PW91 predicts that a (10-11) slab of indium (In) (No. 166) (film thickness 11.5 Å) (remark: doubtful: it includes the strain energy of another functional's geometry) has a surface energy of 0.31 J/m2. Measurements on In (I4/mmm) find a mean surface energy of 0.63 J/m² (generally measured just below melting point).

DFT-LDA gives the (10-10) surface of Mg2PtSi (P63/mmc) (11.1 Å film) (remark: doubtful: it includes the strain energy of another functional's geometry) a surface energy of 1.74 J/m2.

DFT (PBEsol) gives a (110) slab of NiCuSi (No. 216) (film thickness 9.5 Å) a surface energy of 1.62 J/m2.

r2SCAN meta-GGA gives a (11-20) slab of CaFCl (No. 194) (film thickness 9.8 Å) a surface energy of 0.66 J/m2.

DFT (PBE) predicts that a (100) slab of BaMnCoAs<sub>2</sub> (No. 119) (film thickness 8.0 Å) (remark: doubtful) has a surface energy of 0.80 J/m2.

PET-MAD-S 1.6 (machine-learned potential) gives a (11-20) slab of BiYO<sub>3</sub> (No. 156) (film thickness 3.8 Å) a surface energy of 0.64 J/m2.

DFT-LDA predicts that a (11-20) slab of ordered Cd<sub>0.4</sub>Zn<sub>0.6</sub>S<sub>0.8</sub>Se<sub>0.2</sub> (No. 160) (film thickness 8.0 Å) (remark: doubtful: it includes the strain energy of another functional's geometry) has a surface energy of 0.54 J/m2.

SevenNet-0 (machine-learned potential) predicts that a (110) slab of ordered Sn<sub>0.5</sub>Si<sub>0.5</sub>O<sub>2</sub> (No. 20) (film thickness 10.2 Å) has a surface energy of 0.46 J/m2.

MACE-MPA-0 (machine-learned potential) predicts that a (100) slab of PdNi<sub>5</sub> (No. 12) (film thickness 11.3 Å) has a surface energy of 2.50 J/m2.

PET-OMAD-S (machine-learned potential) predicts that the (010) surface of SrCl2 (Pnnm) (6.6 Å film) has a surface energy of 0.25 J/m2.

PET-OMat-S (machine-learned potential) predicts that the (100) surface of rutile SnO2 (P42/mnm) (7.2 Å film) has a surface energy of 1.10 J/m2.

PET-OMat-S (machine-learned potential) predicts that a (010) slab of ZrMoP<sub>2</sub> (No. 44) (film thickness 5.1 Å) has a surface energy of 2.03 J/m2.

r2SCAN meta-GGA gives a (001) slab of tin ditelluride (SnTe<sub>2</sub>) (No. 205) (film thickness 11.2 Å) (remark: doubtful: it includes the strain energy of another functional's geometry) a surface energy of 0.15 J/m2.

DFT (PBEsol) gives a (11-20) slab of ferroelectric lithium niobate (film thickness 7.7 Å) a surface energy of 1.21 J/m2.

MACE-MPA-0 (machine-learned potential) predicts that a (110) slab of Y<sub>2</sub>Sc<sub>3</sub>N<sub>5</sub> (No. 139) (film thickness 4.7 Å) has a surface energy of 0.92 J/m2.

PW91 predicts that the (110) surface of PtSn4 (Ccce) (8.3 Å film) (remark: doubtful: it includes the strain energy of another functional's geometry) has a surface energy of 0.52 J/m2.

PET-MAD-S 1.6 (machine-learned potential) gives the (11-20) surface of LiBiO3 (R-3c) (10.9 Å film) a surface energy of 1.20 J/m2.

DFT (PBEsol) gives the (0001) surface of Ag3Cd (P63/mmc) (9.5 Å film) a surface energy of 0.96 J/m2.

DFT (PBEsol) gives a (100) slab of FeB-type hafnium monosilicide (No. 62) (film thickness 6.8 Å) a surface energy of 2.66 J/m2.

DFT-LDA predicts that a (010) slab of FeNiB (No. 46) (film thickness 5.0 Å) (remark: doubtful: it includes the strain energy of another functional's geometry) has a surface energy of 3.50 J/m2.

rigid-ion Morse (force field) gives a (110) slab of argutite (germania) (film thickness 15.6 Å) a surface energy of 1.92 J/m2.

DFT (PBE) gives a (010) slab of CoNiB<sub>2</sub> (No. 38) (film thickness 5.8 Å) a surface energy of 2.74 J/m2.

PET-OMAD-S+D3(BJ) (machine-learned potential) gives a (110) slab of cubic indium nitride (film thickness 5.3 Å) a surface energy of 1.84 J/m2.

DFT-LDA gives the (001) surface of MgTa2O6 (P42/mnm) (18.4 Å film) (remark: doubtful: it includes the strain energy of another functional's geometry) a surface energy of 2.58 J/m2.

SevenNet-l3i5 (machine-learned potential) predicts that a (101) slab of bismuth oxytelluride (Bi<sub>2</sub>O<sub>2</sub>Te) (No. 139) (film thickness 11.3 Å) has a surface energy of 0.31 J/m2.

DFT (PBEsol) gives a (100) slab of CuVOTe (No. 129) (film thickness 5.4 Å) a surface energy of 0.61 J/m2.

revPBE+D3(BJ) gives a (111) slab of cubic lithium sulfide (film thickness 6.6 Å) (remark: doubtful: it includes the strain energy of another functional's geometry) a surface energy of 0.77 J/m2.

DFT (PBEsol) gives a (10-10) slab of Ta<sub>2</sub>NbC<sub>3</sub> (No. 164) (film thickness 5.4 Å) a surface energy of 3.64 J/m2.

r²SCAN+rVV10 predicts that the (11-20) surface of Zn2SSe (R3m) (7.8 Å film) (remark: doubtful: it includes the strain energy of another functional's geometry) has a surface energy of 0.58 J/m2.

rVV10 gives a (110) slab of zincblende TlBi (film thickness 9.7 Å) (remark: doubtful: it includes the strain energy of another functional's geometry) a surface energy of 0.30 J/m2.

PBE+D3 gives a (110) slab of β-brass (CuZn) (film thickness 8.2 Å) (remark: doubtful: it includes the strain energy of another functional's geometry) a surface energy of 1.75 J/m2.

optB88-vdW predicts that a (10-10) slab of Ta<sub>2</sub>ZrN<sub>3</sub> (No. 189) (film thickness 18.3 Å) (remark: doubtful: it includes the strain energy of another functional's geometry) has a surface energy of 3.08 J/m2.